Calculated properties

formula; system; theory; remark; kL (300 K, defect conc. 1e17 cm⁻³) [W/(m K)]; phonon thermal conductivity at 300 K and a defect density of 1 × 10¹⁸ cm⁻³ [W/(m K)]; 300 K lattice thermal conductivity at a defect density of 1E19 cm-3 [W/(m K)]; κL at 300 K with 1 × 10²⁰ defects/cm³ [W/(m K)]
β-carborundum; Sn substitutional on C, charge +2, 2 unpaired electrons, no free-carrier scattering; r²SCAN + T-matrix and Boltzmann transport; "this method missed its lab check on dopants that give free carriers; the defect's scattering is probably a little low; leaves out scattering by the defect's spin or reorientation; may not be converged in the phonon mesh; rough, as its electronic state depends on the k-points"; 500; 466; 340; 151